DFT results

Calculations on a neutral interstitial O atom (O_i) in As2BIn (No. 156) (36 atoms per supercell) with PBE+D3 yield a density of states within about 0.4 eV of the Fermi energy of 0.172 states/eV per atom. With PBE+D3(BJ), we obtain for As substituting for Se (site 2 of 3) in Hf2Se3Te (P3m1) (1 in 12) a density of states within about 0.4 eV of the Fermi energy of 0.226 states/eV per atom. With revTPSS, we obtain for Ag3In2Ni (No. 6) a density of states within about 0.4 eV of the Fermi energy of 0.406 states/eV per atom. Calculations on Ge7Si2Sn (No. 8) with GFN1-xTB (tight binding) yield a density of states within about 0.4 eV of the Fermi energy of 0.082 states/eV per atom. With PBEsol, we obtain for Mo3N4W (No. 8) a density of states within about 0.4 eV of the Fermi energy of 0.394 states/eV per atom. Calculations on C2GeSn3 (No. 156) with PBEsol yield a density of states within about 0.4 eV of the Fermi energy of 0.206 states/eV per atom. With LAK, we obtain for TaNb5As6 (P-6m2) a density of states within about 0.4 eV of the Fermi energy of 0.219 states/eV per atom. With PBEsol, we obtain for a neutral missing Fe atom (v_Fe) (site 6 of 6) in CoFe9Pt2 (No. 10) (24 atoms per supercell) a density of states within about 0.4 eV of the Fermi energy of 0.856 states/eV per atom, a degree of spin polarisation around EF of -47.52 %, a total magnetic moment per cell of 51.33 μ_B and a highest spin magnetic moment among all atomic sites of 2.837 μ_B. Calculations on C15 Cr2Nb with PBE yield a density of states within about 0.4 eV of the Fermi energy of 1.037 states/eV per atom. Calculations on HfO6RuSr2 (No. 87) with PBE yield a density of states within about 0.4 eV of the Fermi energy of 0.283 states/eV per atom, a degree of spin polarisation around EF of -70.65 % and a highest spin magnetic moment among all atomic sites of 1.399 μ_B. Calculations on a Bi substitutional on Ta (Bi_Ta) in WC-type NTa (1/18 substitution) with r2SCAN yield a density of states within about 0.4 eV of the Fermi energy of 0.078 states/eV per atom. Calculations on a neutral N interstitial in Li3Ti8O16 (P-4m2) (27-atom cell) with GFN1-xTB (tight binding) yield a density of states within about 0.4 eV of the Fermi energy of 0.365 states/eV per atom. Calculations on a Zr substitutional on Ti (Zr_Ti) (site 2 of 3) in Si4TaTi3 (No. 47) (8.33% Zr doping) with r2SCAN yield a density of states within about 0.4 eV of the Fermi energy of 0.545 states/eV per atom. With r2SCAN, we obtain for Pt3NiSi4 (Pmc21) a density of states within about 0.4 eV of the Fermi energy of 0.257 states/eV per atom. With vdW-DF-cx, we obtain for a vanadium substitutional on Ta in IrO4Ta (No. 31) (1/4 substitution) a density of states within about 0.4 eV of the Fermi energy of 0.362 states/eV per atom, a degree of spin polarisation around EF of 20.17 %, a total magnetic moment per cell of 1.61 μ_B and a highest spin magnetic moment among all atomic sites of 1.616 μ_B. Calculations on Ti2GeSi3 (C222) with PBEsol yield a density of states within about 0.4 eV of the Fermi energy of 0.354 states/eV per atom. Calculations on AlIn3Sb4 (No. 221) with PBEsol (remark: doubtful) yield a density of states within about 0.4 eV of the Fermi energy of 0.554 states/eV per atom. Calculations on zinc-blende BiGa (No. 216) with PBE yield a density of states within about 0.4 eV of the Fermi energy of 0.093 states/eV per atom. Calculations on a Ba substitutional on Ac (Ba_Ac) (8-fold site) in Ac4Ge2HgLi (No. 166) (25% Ba doping) with PBEsol yield a density of states within about 0.4 eV of the Fermi energy of 0.770 states/eV per atom. With PBEsol, we obtain for O substituting for P in WP (P-6m2) (1 in 18) a density of states within about 0.4 eV of the Fermi energy of 0.412 states/eV per atom. Calculations on Zn2CdSb2P4 (P-42m) with PBE yield a density of states within about 0.4 eV of the Fermi energy of 0.211 states/eV per atom, a polycrystalline shear modulus in the Voigt-Reuss-Hill approximation of 9.84 GPa, an isotropic Young's modulus in the Voigt–Reuss–Hill (VRH) scheme of 27.80 GPa and a highest zone-center phonon frequency of the computed cell of 288.4 cm-1. Calculations on CaCuO2 (P4/mmm) with PBE yield a density of states within about 0.4 eV of the Fermi energy of 0.188 states/eV per atom. With PBEsol, we obtain for Nb6BiSb (Pm-3) a density of states within about 0.4 eV of the Fermi energy of 0.600 states/eV per atom. Calculations on a P substitutional on Ge (P_Ge) (site 2 of 3) in C3Ge3Si5Sn (No. 8) (8.33% P doping) with r2SCAN yield a density of states within about 0.4 eV of the Fermi energy of 0.113 states/eV per atom. With optB88-vdW, we obtain for a neutral missing Te atom (v_Te) (site 3 of 4) in Mo2Te8TiW (No. 8) (24 atoms per supercell) a density of states within about 0.4 eV of the Fermi energy of 0.561 states/eV per atom. Calculations on an As substitutional on Si (As_Si) (next to 4 Ni) in CoNi3Si8 (No. 47) (1/16 substitution) with PBEsol yield a density of states within about 0.4 eV of the Fermi energy of 0.235 states/eV per atom. Calculations on TaS4 (P4/mcc) with r2SCAN yield a density of states within about 0.4 eV of the Fermi energy of 0.219 states/eV per atom. Calculations on CGe3Si2 (No. 156) with AM05 yield a density of states within about 0.4 eV of the Fermi energy of 0.109 states/eV per atom. With PBE, we obtain for a neutral missing Al atom (v_Al) (10-fold site) in Al9BaFe2 (No. 191) (24 atoms per supercell) a density of states within about 0.4 eV of the Fermi energy of 0.540 states/eV per atom. With optB88-vdW, we obtain for a neutral missing Hf atom (v_Hf) (next to 6 N) in CHf4N3 (No. 166) (32 atoms per supercell) a density of states within about 0.4 eV of the Fermi energy of 0.233 states/eV per atom. Calculations on FeNiPt2 (No. 123) with PBEsol yield a density of states within about 0.4 eV of the Fermi energy of 0.924 states/eV per atom, a degree of spin polarisation around EF of -52.44 % and a highest spin magnetic moment among all atomic sites of 3.177 μ_B. Calculations on a neutral missing Ru atom (v_Ru) in As2BaCuRu (No. 119) (25 atoms per supercell) with r2SCAN yield a density of states within about 0.4 eV of the Fermi energy of 0.664 states/eV per atom.